[DFT-r2SCAN] polar Pca2₁ phase of HfO2 with 18.8 cat.% Ga and compensating vacancies on 4.69% of O sites, fully relaxed, one Hf26Ga6O61 special quasirandom structure (SQS), single-domain, x_1 along the long axis and x_3 along P, with P referenced to fluorite (remark: not checked against measurements): e33 = -1.39 C m⁻², e31 = -1.26 C m⁻², e32 = -1.06 C m⁻², e15 = -0.13 C m⁻², e24 = 0.41 C m⁻²
[LAK on r2SCAN geometries] amorphous Ga-Zn mixed oxide with a molar Ga-to-Zn ratio of 5:1, Ga atom (bonded to 5 O; to 4 O without the defect; 3.09 Å from the defect) at interstitial H (charge +1; as a hydroxyl; nearest metals Ga at 2.3 Å, Ga at 2.4 Å, Ga at 2.5 Å, Ga at 2.5 Å and Ga at 3.1 Å) (remark: such values missed their lab check; a learned potential made the glass): nuclear quadrupole coupling constant C_Q of ⁷¹Ga = 9.4 MHz
[DFT-r2SCAN] a-InGaZnO4 model prepared by cooling at 270 K/ps, Zn atom (bonded to 4 O; 3.01 Å from the defect) at interstitial H (charge -1; as H on metal; nearest metals Zn at 1.6 Å, In at 1.8 Å, Ga at 2.5 Å, Zn at 3.0 Å and In at 3.2 Å) (remark: not checked against measurements; a learned potential made the glass; usually not the lowest form at this charge; without the cell's charged background, about 0.2 eV higher per unit of positive charge; with the core hole its sign may differ): initial-state Zn 1s core-level shift (CLS) from the mean Zn binding energy in the defect-free film = -0.21 eV, initial-state Zn 1s core-level shift (CLS) from the same atom's binding energy in the pristine structure = -0.09 eV
[DFT-r2SCAN] Al-for-Si substitution at the Ti(0001)/Si-terminated CoSi2(111) CSL interface, substituting on the most open Si site, one solute atom per 0.86 nm², matched at 7:12 surface cells, rotated by 10.9°, Ti strained by -2.2% and -2.2% (remark: not checked against measurements; an idealized interface, with no sites tried inside the Ti; the partner has distorted; the host has moments that may be an artifact; the interface was relaxed in a higher electronic state): E_seg relative to a substitutional site in bulk CoSi2 (negative if bound) = -0.36 eV
[detailed balance with unit sticking on rev-vdW-DF2] AlH2Cl(ads) on RhAl(110) with Al/Rh termination (remark: this method missed its lab check on binding energies): log10(k_des/s⁻¹) at 200 °C = -16.9, log10(k_des/s⁻¹) at 300 °C = -11.2, log10(k_des/s⁻¹) at 400 °C = -7.2
[transition-state theory on optB88-vdW//r2SCAN+rVV10] bare W(110) surface, reaction MoCl5 → MoCl4* + Cl* at a full inhibitor layer of 1,3-diisopropylimidazol-2-ylidene (bound by IiPr → C9H15N2* + ½ H2; 1.3 per nm²), less one molecule per cell,, surface cell area 1.48 nm², p = 10 Pa (remark: not checked against measurements; from a constrained structure, not a true saddle; with estimated vibrations): log10 of the reverse rate constant in s⁻¹ at 400 °C = 11.2, base-10 logarithm of the reactive sticking coefficient, 400 °C = 0.0
[rev-vdW-DF2] Si-terminated hexagonal MoSi2(10-11) with one Mo atom 1.2 Å below the surface replaced by Ti: Ti z-coordinate relative to the top atoms of the clean slab (positive towards vacuum) = -1.04 Å, displacement Δr of Ti from its nominal lattice site = 0.16 Å, Ti–Si nearest-neighbour distance = 2.55 Å, q_Bader(Ti) = 1.14 e, largest host-lattice atomic displacement u_max = 0.14 Å
[DFT-r2SCAN] α-quartz SiO2 (P3221), Ge on Si's site next to Sn on Si's site, charge 0: Bader effective charge of an individual O atom at a distance of 0.8 Å from the defect center = -1.25 e, Bader effective charge of an individual O atom at a distance of 2.3 Å from the defect center = -1.46 e, Bader effective charge of an individual O atom at a distance of 2.5 Å from the defect center = -1.44 e, Bader effective charge of an individual O atom at a distance of 2.8 Å from the defect center = -1.46 e, 2-atom average of the O net atomic charge (Bader) at 3.0 Å from the defect center = -1.44 e, Bader effective charge of an individual O atom at a distance of 3.1 Å from the defect center = -1.44 e
[transition-state theory on CCSD(T)//PBE0-D3(BJ)] gas-phase reaction As(iPr)3 → AsH(iPr)2 + propene (remark: not checked against measurements): lg(k∞/s⁻¹) at T = 200 °C = -14.9, lg(k∞/s⁻¹) at T = 300 °C = -9.9, lg(k∞/s⁻¹) at T = 400 °C = -6.4
[rev-vdW-DF2] surface reaction of acac ligands with adsorbed H2O to adsorbed Hacac and OH on Pt(111), Hacac: acetylacetone (enol), acac: acetylacetonate (remark: not checked against measurements): reaction energy relative to isolated adsorbed species, without coadsorbate interactions = 0.30 eV
[DD-RSH-CAM] alpha-GeSe (Pnma), Cu_Ge center (remark: may be too deep; less sure for a partly filled d or f shell; this method missed its lab check): (0/-) charge transition level above the VBM = 0.05 eV, (0/-) charge transition level below the CBM = 1.25 eV
[ωB97M-V//PBE0-D3(BJ)] gas-phase reaction HfCl4 → HfCl3 + Cl (remark: not checked against measurements): enthalpy of reaction at 298 K = 503.4 kJ/mol